GGA-PBEsol gives Sc diffusion in the fcc Rh matrix, away from grain boundaries (remark: the same calculation in r2SCAN missed its lab check) a migration barrier of the pair of substitutional Sc and a vacancy on Rh sites of 1.93 eV.